DFT results

[LAK on r2SCAN geometries] amorphous InGaZnO₄ (a-InGaZnO₄), O atom (bonded to 2 In, 1 Ga and 1 Zn; 3.13 Å from the defect) at interstitial H (charge -1; as a hydroxyl; nearest metals Ga at 2.3 Å, Ga at 2.4 Å, Zn at 2.4 Å, In at 2.6 Å and Zn at 2.7 Å) (remark: such values missed their lab check; a learned potential made the glass; it may ionize in a larger cell; metals trap two of the electrons, and in HSE06 such forms are almost never as stable as charge +1; includes a lasting rearrangement of the glass): quadrupole coupling C_Q of ¹⁷O = -2.76 MHz